Simulation summary

formula, symmetry, method, result
Sr2Pt5Cu5 intermetallic, Pmmm, r²SCAN, ΔH_f -0.54 eV atom⁻¹
Mg10AuBi4 intermetallic, I4/m, r²SCAN+rVV10, ΔH_f -0.28 eV atom⁻¹
Pd4In3Sn intermetallic, Im-3m, r²SCAN, partial DOS of Pd 4d states at E_F per eV and Pd atom 0.17; partial DOS of In 5s states at E_F per eV and In atom 0.081; partial DOS of In 5p states at E_F per eV and In atom 0.24; partial DOS of Sn 5s states at E_F per eV and Sn atom 0.075; partial DOS of Sn 5p states at E_F per eV and Sn atom 0.31
C4H18N2O9P2, P-1, r²SCAN+rVV10, nearest-neighbour H–O distance 0.98 Å; nearest-neighbour H–N distance 1.03 Å; nearest-neighbour C–H distance 1.09 Å; nearest-neighbour P–O distance 1.49 Å